According to ωB97M-V/SMD//B3LYP-D4, Si-O bond breaking by F⁻(aq) in SiO2 modeled as a SiF3-OSi(OH)F2 cluster (3 further explicit waters, etchant at 1 mol/L, associative path) (remark: this method missed its lab check) has an electronic energy of the product complex relative to the isolated reactants of -127.5 kJ/mol.

According to ωB97M-V/SMD//B3LYP-D4, the H3O⁺-assisted cleavage of the Si–N bond of Si(NH2)3-NHSiF3 (a Si3N4 model cluster) by HF in water (3 further explicit waters, etchant at 1 mol/L, its parts already together, associative path) (remark: this method missed its lab check) has an electronic energy of the product complex relative to the isolated reactants of -280.4 kJ/mol.

At the ωB97M-V/SMD//B3LYP-D4 level, H3PO4-facilitated water attack on cluster-modeled SiCN (Si(NH2)3-NHCH3) with Si-N bond rupture in an aqueous medium (3 further explicit waters, etchant at 1 mol/L, associative path) (remark: this method missed its lab check) shows an electronic energy of the product complex relative to the isolated reactants of -235.9 kJ/mol.

At the ωB97M-V/SMD//B3LYP-D4 level, the aqueous cleavage of the Hf-O bond of Hf(OH)3-OZr(OH)3 (a cluster model of doped or mixed HfO2) by F⁻ (3 further explicit waters, etchant at 1 mol/L, a path on which the metal first binds the new group) (remark: this method missed its lab check; includes the metal's uptake of water; the metal may hold too few waters; forms with a further bridge, which can be much lower, were left out) shows an electronic energy of the product complex relative to the isolated reactants of -150.6 kJ/mol.

At the ωB97M-V/SMD//B3LYP-D4 level, the aqueous oxidation of the Si-As bond of Si(OH)3-AsH2 (a cluster model of arsenic-doped silicon) by peracetic acid (3 further explicit waters, etchant at 1 mol/L, multistep oxidation) (remark: this method missed its lab check) shows an electronic energy of the product complex relative to the isolated reactants of -454.3 kJ/mol.

According to ωB97M-V/SMD//B3LYP-D4, the aqueous HF + H3PO4 etch step that breaks the Si-O bond of the SiO2 model cluster Si(OH)3-OSi(OH)3 (3 further explicit waters, etchant at 1 mol/L, its parts already together, associative path) (remark: this method missed its lab check) has an electronic energy of the product complex relative to the isolated reactants of -71.0 kJ/mol.

According to ωB97M-V/SMD//B3LYP-D4, the aqueous cleavage of the Si-O bond of Si(OH)F2-OSiH3 (a cluster model of SiO2) by HF with H3PO4 (3 further explicit waters, etchant at 1 mol/L, its parts already together, associative path) (remark: this method missed its lab check) has an electronic energy of the product complex relative to the isolated reactants of -31.0 kJ/mol.

According to ωB97M-V/SMD//B3LYP-D4, hydrolytic cleavage of the silicon–oxygen bond of the SiO2 model compound Si(OH)3-OSi(OH)F2 by H3O⁺ in aqueous acid (3 further explicit waters, etchant at 1 mol/L, associative path) (remark: this method missed its lab check; probably too high, as the hydronium must stay beside the bond) has an electronic energy of the product complex relative to the isolated reactants of -33.6 kJ/mol.

At the ωB97M-V/SMD//B3LYP-D4 level, the aqueous cleavage of the Si-Si bond of SiF3-Si(SiH3)3 (a cluster model of silicon) by water (3 further explicit waters, in pure water, associative path) (remark: this method missed its lab check) shows an electronic energy of the product complex relative to the isolated reactants of -129.6 kJ/mol.

At the ωB97M-V/SMD//B3LYP-D4 level, OH⁻-induced splitting of Ge(SiH3)2F-SiH3 (SiGe model cluster) at its Ge–Si bond under aqueous conditions (3 further explicit waters, etchant at 1 mol/L, associative path) (remark: this method missed its lab check) shows an electronic energy of the product complex relative to the isolated reactants of -87.8 kJ/mol.

According to ωB97M-V/SMD//B3LYP-D4, HF2⁻-induced splitting of Ge(OH)3-OGeH3 (GeO2 model cluster) at its Ge–O bond under aqueous conditions (3 further explicit waters, etchant at 1 mol/L, associative path) (remark: this method missed its lab check) has an electronic energy of the product complex relative to the isolated reactants of -92.7 kJ/mol.

According to ωB97M-V/SMD//B3LYP-D4, the rupture of the B–O bond of B(OH)2-OSi(OH)3 (a molecular model of borosilicate glass) by the H2F3⁻ anion in water (3 further explicit waters, etchant at 1 mol/L, associative path) (remark: this method missed its lab check) has an electronic energy of the product complex relative to the isolated reactants of -90.5 kJ/mol.

At the ωB97M-V/SMD//B3LYP-D4 level, Si-H bond breaking in Si(OH)2F-H (etch species: OH⁻, solvent: water) (3 further explicit waters, etchant at 1 mol/L, associative path) (remark: this method missed its lab check) shows an electronic energy of the product complex relative to the isolated reactants of -148.9 kJ/mol.

At the ωB97M-V/SMD//B3LYP-D4 level, the aqueous cleavage of the Sn-O bond of Sn(OH)3-OSn(OH)3 (a cluster model of SnO2) by H2SO4 (3 further explicit waters, etchant at 1 mol/L, its parts already together, a path on which the metal first binds the new group) (remark: this method missed its lab check; includes the metal's uptake of water; the metal may hold too few waters; forms with a further bridge, which can be much lower, were left out) shows an electronic energy of the product complex relative to the isolated reactants of -177.7 kJ/mol.

At the ωB97M-V/SMD//B3LYP-D4 level, the aqueous cleavage of the Ge-Si bond of Ge(SiH3)(OH)2-SiH3 (a cluster model of SiGe) by F⁻ (4 further explicit waters, etchant at 1 mol/L, associative path) (remark: this method missed its lab check) shows an electronic energy of the product complex relative to the isolated reactants of -62.8 kJ/mol.

According to ωB97M-V/SMD//B3LYP-D4, hydrolysis of the Si–N bond in the silicon nitride cluster model Si(NH2)3-NHSi(NH2)3 by water in aqueous solution (3 further explicit waters, in pure water, associative path) (remark: this method missed its lab check) has an electronic energy of the product complex relative to the isolated reactants of -112.8 kJ/mol.

At the ωB97M-V/SMD//B3LYP-D4 level, OH⁻-induced splitting of Ge(OH)F2-OGe(OH)3 (GeO2 model cluster) at its Ge–O bond under aqueous conditions (3 further explicit waters, etchant at 1 mol/L, associative path) (remark: this method missed its lab check) shows an electronic energy of the product complex relative to the isolated reactants of -189.4 kJ/mol.

According to ωB97M-V/SMD//B3LYP-D4, the aqueous cleavage of the Sn-O bond of Sn(OH)3-OIn(OH)2(H2O) (a cluster model of an oxide of In, Ga, Zn or Sn, such as IGZO or ITO) by H2O2 (keeping its O-O bond) (3 further explicit waters, etchant at 1 mol/L, a path on which the metal first binds the new group) (remark: this method missed its lab check; includes the metal's uptake of water; the metal may hold too few waters; forms with a further bridge, which can be much lower, were left out) has an electronic energy of the product complex relative to the isolated reactants of -127.8 kJ/mol.

At the ωB97M-V/SMD//B3LYP-D4 level, the aqueous cleavage of the Si-N bond of Si(OH)3-N(SiH3)2 (a cluster model of silicon nitride) by water (helped by H3PO4) (3 further explicit waters, etchant at 1 mol/L, associative path) (remark: this method missed its lab check) shows an electronic energy of the product complex relative to the isolated reactants of -67.6 kJ/mol.

According to ωB97M-V/SMD//B3LYP-D4, the attack of H3PO4(aq) that breaks the Si–N bond of Si(NH2)2(OH)-NHSiH3 (a cluster representing silicon nitride) (3 further explicit waters, etchant at 1 mol/L, associative path) (remark: this method missed its lab check) has an electronic energy of the product complex relative to the isolated reactants of -175.4 kJ/mol.

At the ωB97M-V/SMD//B3LYP-D4 level, the Si–O bond-breaking reaction in the etching of SiO2 by aqueous HF2⁻ with NH4⁺, modeled by the Si(OH)3-OSi(OH)3 cluster (3 further explicit waters, etchant at 1 mol/L, its parts already together, associative path) (remark: this method missed its lab check) shows an electronic energy of the product complex relative to the isolated reactants of -78.2 kJ/mol.

According to ωB97M-V/SMD//B3LYP-D4, the aqueous cleavage of the Si-O bond of SiF2-O in the ring SiF2O(SiH2O)2 (a cluster model of strained SiO2) by HF with H3O⁺ (3 further explicit waters, etchant at 1 mol/L, its parts already together, associative path) (remark: this method missed its lab check) has an electronic energy of the product complex relative to the isolated reactants of -48.8 kJ/mol.

At the ωB97M-V/SMD//B3LYP-D4 level, the aqueous cleavage of the Si-Si bond of Si(GeH3)2(OH)-SiH3 (a cluster model of SiGe) by F⁻ (3 further explicit waters, etchant at 1 mol/L, associative path) (remark: this method missed its lab check) shows an electronic energy of the product complex relative to the isolated reactants of -119.5 kJ/mol.